Q: What does rev-vdW-DF2 give for the reaction Mo(cyclo[CCHCHCHCH])(Cp)* → Mo(Cp)* + cyclo[CCHCHCHCH]* on Mo/Si-terminated tetragonal MoSi2(110) (remark: this method puts whole depositions too far uphill; an adsorbate's ring lies on the surface, and has nearly left its metal)?
A: The energy change of the surface reaction, each species adsorbed on its own is 0.27 eV.

Task: estimate the DD-PBE0 on HSE06 geometries result for the H–Zr complex (Hᵢ–Zr_La) in hexagonal La₂O₃ (charge +1, spin 1/2, about C1 symmetry, nucleus: La with 7 O at 2.33 to 2.87 Å and 1 H at 2.69 Å, 2.69 Å from the atom with the most spin) (remark: this charge is never the stable one).
Answer: atomic spin population (Voronoi partitioning) 0.032 electrons

Task: estimate the r2SCAN ΔSCF on r2SCAN+rVV10 geometries result for a surface Co atom (bonded to 9 Co, and to I of the adsorbate; level with the adsorbate-free surface's top heavy atom; one of 3 alike) beside reacted HI (split into I (on Co) and H (on Co)) on pristine cobalt (0001) substrate (coverage 1.19 per nm²) (remark: its lab check passed, but had no case like this; its calibration, in a metal, may not carry over; other products may be lower; about the mean of a spin-split line).
Answer: Co 2p3/2 core-level binding energy relative to E_F (calibrated against one experimental peak) 778.27 eV

Q: What does binary-encounter-Bethe (BEB) theory on G0W0 levels//ωB97X-D3(BJ) give for gaseous HfF3 (name: hafnium trifluoride) (remark: not checked against measurements)?
A: The electron collisional ionisation rate coefficient in a Maxwellian plasma with kT_e = 2 eV is 2.5e-16 m³/s, the electron collisional ionisation rate coefficient in a Maxwellian plasma with kT_e = 3 eV is 1.5e-15 m³/s, the electron collisional ionisation rate coefficient in a Maxwellian plasma with kT_e = 5 eV is 8.5e-15 m³/s and the electron collisional ionisation rate coefficient in a Maxwellian plasma with kT_e = 10 eV is 4.4e-14 m³/s.

Task: estimate the RPBE//rev-vdW-DF2 result for cyclo[C(CH₃)(O)CHCCCH]* on Rh(100) (remark: the same calculation in rev-vdW-DF2 missed its lab check).
Answer: formation energy (gas-phase references: CH₄, H₂O, H₂) 8.68 eV

Task: estimate the HISS result for interstitial H in amorphous In2O3 (in cells of 150 atoms) (remark: a learned potential made the glass; not checked against measurements).
Answer: (+1/-1) transition level standard deviation over samples (most stable site per charge, only hydride configurations in the -1 state) 0.09 eV

Q: What does r2SCAN+rVV10 give for antipolar orthorhombic (Pbca) Hf0.25Zr0.75O2 with Ca on 6.25% of the cation sites and compensating vacancies on 3.12% of the O sites (stress-free, one quasi-random Zr23Hf7Ca2O62 cell)?
A: The Q_Bader(Ca), mean is 1.59 e, the Q_Bader(Zr), mean is 2.68 e, the Q_Bader(Hf), mean is 2.72 e and the Q_Bader(O), mean is -1.35 e.

Task: estimate the DFT-r2SCAN result for the N–Mg complex (NO–MgAl) in rhombohedral perovskite LaAlO₃ (charge +4, C1 symmetry, atom: the defect's Mg, with 5 O as neighbours).
Answer: Einstein frequency along the stiffest axis (all other atoms fixed) 455 1/cm, middle principal Einstein frequency of the atom with the rest of the lattice held fixed 452 1/cm and ν̃_E (softest axis, all other atoms fixed) 431 1/cm

Task: estimate the r2SCAN ΔSCF on r2SCAN+rVV10 geometries result for a C atom (in C4H10Ga; bonded to 3 H and C; one of 2 alike) of reacted GaEt3 (split into C4H10Ga (on Ge) and C2H5 (on Ge)) on bare Ge(100), with buckled dimers (p(2×2)) (coverage 0.78 per nm²) (remark: its lab check passed, but had no case like this; other products may be lower).
Answer: C 1s binding energy (referenced to the vacuum level of the adsorbate-free surface, calibrated to one measured line) 289.32 eV

Q: What does HSE06 on r2SCAN geometries give for a Ga atom (neighbours O at 1.81, 1.82 and 1.83 Å; H at 1.68 Å; nearest metal Ga at 2.96 Å; 1.68 Å from the defect) at an O vacancy holding one H (charge +1; as H on metal; the missing O was bonded to 3 Ga; nearest metals Ga at 1.9 Å, Ga at 1.9 Å, Ga at 2.2 Å, Ga at 3.2 Å and Ga at 3.4 Å) in amorphous Ga₂O₃ (remark: such values missed their lab check; a learned potential made the glass)?
A: The ⁷¹Ga C_Q is 20.6 MHz and the quadrupolar asymmetry is 0.55.

Task: estimate the DFT-r2SCAN result for a substitutional Hf impurity at the Ga site (HfGa) in cubic GaP (net spin 1 μB at charge 0 and 2 μB at charge -1) (remark: such values missed their lab check).
Answer: energy released on relaxing charge state 0 from the equilibrium geometry of charge state -1 to its own 0.06 eV, Huang–Rhys factor S for relaxation in charge state 0 from the geometry of charge state -1 2.7, effective phonon frequency ħΩ for charge state 0 in the 0/-1 configuration coordinate diagram 18 meV, energy released on relaxing charge state -1 from the equilibrium geometry of charge state 0 to its own 0.06 eV, Huang–Rhys factor S for relaxation in charge state -1 from the geometry of charge state 0 2.6 and effective phonon frequency ħΩ for charge state -1 in the 0/-1 configuration coordinate diagram 18 meV

Q: What does r2SCAN+rVV10 give for a C atom (in C5H7O2; bonded to O and 2 C; one of 2 alike) of reacted acetylacetone (enol) (split into C5H7O2 (on Ti) and H (on O)) on bare rutile TiO2(110) (coverage 0.87 per nm²) (remark: other products may be lower)?
A: The bonded C–O distance is 1.28 Å, the shortest C–C bond length is 1.40 Å, the largest bonded C–C distance is 1.49 Å and the height h above the top non-H atom of the adsorbate-free slab is 1.7 Å.

Q: What does r2SCAN+rVV10 give for HfO₂ (polar orthorhombic, No. 29) doped with Y and Nb on 6.25% and 6.25% of the cation sites respectively ((001) film at 0% biaxial strain, one quasi-random Hf28Y2Nb2O64 cell)?
A: The Q_Bader(O), mean is -1.35 e.

Q: What does r2SCAN+rVV10//rev-vdW-DF2 give for the reaction NbBr₅* → NbBr₄* + Br* on Si-terminated NbSi₂(101̄2) precovered with 6.5 CH₃ per nm² (1.53 nm² cell) (remark: the same calculation in rev-vdW-DF2 missed its lab check on clean surfaces' barriers; the surface itself rearranges; includes a transfer of charge that depends on the cell, and is probably overstated; it may split as it lands; the barrier may be far too high, as the path may not begin at the reactant's lowest pose; the layer rearranges into a higher form than its reference, and a lower one may exist; may include a further rebuilding of the surface; only an estimate, as no saddle converged)?
A: The activation energy (E_a) relative to the adsorbed reactant state is 0.93 eV.

Task: estimate the ωB97M-V//r2SCAN+rVV10 result for N(SiH3)3/bare AlN(101̄0) (coverage 1.08 per nm², intact) (remark: not checked against measurements; at best metastable, as a reacted form is lower in r2SCAN+rVV10).
Answer: adsorption energy (negative if bound) -1.31 eV

Task: estimate the rev-vdW-DF2//r2SCAN+rVV10 result for the reaction O-H* + O-B(NMe2)2* → (O)2B(NMe2)* + HNMe2 (later ligand exchange; following O-H* + B(NMe2)3 → O-B(NMe2)2* + HNMe2; the grafted B is bonded to one O of the surface) on a-SiO₂ (4.1 OH/nm²) (1.45 nm² cell) (remark: r2SCAN+rVV10 missed its lab check on barriers; one patch of a glass that a learned potential made).
Answer: reaction barrier 0.56 eV and reverse barrier from the adsorbed products 0.81 eV